Computed values

crystal, symmetry, system, functional, remark, result
orthorhombic ScPb2NbO6, "Amm2, no. 38", ε_biax = +2% in the (100) plane, PET-OMAD-S (machine-learned potential), -, "energy relative to the unstrained cell 5.145 meV/atom; mean in-plane stress, positive in tension 2.793 GPa"
monoclinic LaScInBiO6, "Pm, no. 6", -, DFT (PBEsol), doubtful, mean electron effective mass 1.38 electron masses
Co3SnP4O16, Pm, -, PBE+U, -, volume 12.0 Å³ per atom
tetragonal TiVO4, "I4_1md, no. 109", ε_biax = +0.75% in the (001) plane, DFT (PBEsol), -, volume 10.1 Å³ per atom
trigonal ordered GaSe0.5S0.5, "P-3m1, no. 164", "17% unlike-species pairs, P-3m1 ordering", rev-vdW-DF2, doubtful: it includes the strain energy of another functional's geometry, energy relative to the P-6m2 order 0.131 meV/atom
trigonal HfZrNbN3, "P3m1, no. 156", ε_biax = +2.4% in the (0001) plane, DFT (r2SCAN), -, lattice constant a 3.269 Å; lattice constant c 7.604 Å; density 9.552 g/cm³; mean distance to the nearest neighbour 2.246 Å; shortest distance from Hf to its first shell of neighbours 2.223 Å; longest distance from Hf to its first shell of neighbours 2.280 Å
AuScCl4, C2/m, -, DFT (PBE), -, computed smallest direct gap 1.097 eV
rhombohedral Nb3V3Sn2, "R32, no. 155", ε_biax = +1.6% in the (0001) plane, DFT (LDA), -, lattice constant a 7.343 Å; lattice constant c 8.412 Å; density 8.484 g/cm³; mean distance to the nearest neighbour 2.611 Å; shortest distance from Nb to its first shell of neighbours 2.546 Å; longest distance from Nb to its first shell of neighbours 3.196 Å
hexagonal BaAlGe, "P-6m2, no. 187", -, MACE-MPA-0 (machine-learned potential), -, formation energy -0.48 eV per atom
monoclinic ScAl4BN6, "Cm, no. 8", pressurized to 3 GPa, DFT (PBE), doubtful, hole mass (harmonic mean over directions) 1.808 m_e
trigonal CdZn2SSe2, "P3m1, no. 156", pressurized to 0.5 GPa, DFT (r2SCAN), -, mean electronic relative permittivity 6.096
MoPI, P-6m2, -, optB88-vdW, -, density of states within about 0.2 eV of the Fermi level 0.832 states/eV per atom
cubic ordered Sn0.125Si0.875, "P-43m, no. 215", keeping the GeSi7 lattice, MACE-MPA-0 (machine-learned potential), -, bulk modulus 108 GPa
monoclinic ordered Hf0.5Ti0.5Ge, "P2_1/m, no. 11", keeping the HfTiSi2 lattice, PBE+SOC, -, density of states within about 0.2 eV of the Fermi level 0.228 states/eV per atom
cubic ZrNbF6, "Fm-3m, no. 225", -, DFT (r2SCAN), -, formation energy -3.22 eV per atom
alpha-gallium sesquioxide, -, "biaxially strained by +2% in the (0001) plane, cell otherwise fixed", PET-OMat-S (machine-learned potential), -, lowest optical phonon at the zone centre (negative if imaginary) 127.7 cm⁻¹
trigonal Mo2Sn2S7Se, "P3m1, no. 156", -, PBE+D3(BJ), -, formation energy -0.50 eV per atom
4H-zinc monosulfide, -, ε_biax = +1.6% in the (0001) plane, DFT (PBEsol), -, strain normal to the (0001) plane -1.017 %
orthorhombic Pb3GeSn2, "Imm2, no. 44", -, DFT (PBEsol), -, density of states within about 0.2 eV of the Fermi level 0.234 states/eV per atom
rhombohedral CdZnGe2O6, "R3, no. 146", keeping the CdZnHf2O6 lattice, WC, -, mean electron effective mass 0.12 electron masses
trigonal PtSnV2Se8, "P3m1, no. 156", -, rev-vdW-DF2, -, volume 22.1 Å³ per atom
tetragonal Sr2PtWO6, "I4/m, no. 87", -, DFT (PBE), -, density 7.723 g/cm³; mean distance to the nearest neighbour 2.098 Å; lattice constant a 5.365 Å; lattice constant c 9.715 Å; mean distance from the W site to its 6 nearest neighbours 1.935 Å
cubic AuAgMg2, "Fm-3m, no. 225", -, DFT (PBE), -, lowest optical phonon at the zone centre (negative if imaginary) 74.55 cm⁻¹
NiCu2Al, P2/m, +1.2% biaxial strain in the (010) plane, DFT (PBEsol), -, lattice constant a 4.221 Å; lattice constant b 2.672 Å; lattice constant c 4.347 Å; density 7.441 g/cm³; mean distance to the nearest neighbour 2.498 Å; shortest distance from Cu to its first shell of neighbours 2.498 Å
orthorhombic ordered Ge0.5Si0.5O2, "Cmmm, no. 65", shear strain of +4.5% between the [001] and [010] directions, rigid-ion Morse (force field), -, energy relative to the unstrained cell 5.120 meV/atom; shear stress 4.226 GPa
tetragonal HfSn3O8, "I-42m, no. 121", -, DFT (LDA), -, mean electron effective mass 0.23 electron masses
trigonal HfZr2N3, "P-3m1, no. 164", "uniaxial ε_[11-20] = +2.4%, ε⊥ = 0", DFT (r2SCAN), -, "density of states within about 0.4 eV of the Fermi level 0.321 states/eV per atom; energy relative to the unstrained cell 9.359 meV/atom; uniaxial stress, positive in tension 10.64 GPa"
trigonal ordered Sn0.5Ge0.25Si0.25, "P3m1, no. 156", -, PET-OMAD-S (machine-learned potential), without LO-TO splitting, highest zone-center phonon frequency 327 cm⁻¹
cubic Ni4N (tetranickel nitride), "Pm-3m, no. 221", ε_biax = -1% in the (110) plane, DFT (r2SCAN), -, density of states within about 0.2 eV of the Fermi level 1.264 states/eV per atom; spin polarisation near the Fermi level -64.14 %; largest spin moment on one atom 0.760 μB
A15 triniobium germanide, "Pm-3n, no. 223", -, DFT (PBEsol), -, density of states within about 0.2 eV of the Fermi level 1.363 states/eV per atom
Si2GeSn, R3m, -2.4% biaxial strain in the (0001) plane, DFT (PBEsol), -, volume 23.1 Å³ per atom
tetragonal GeO (germanous oxide), "P4/nmm, no. 129", -, rev-vdW-DF2, -, lowest optical phonon at the zone centre (negative if imaginary) 111.0 cm⁻¹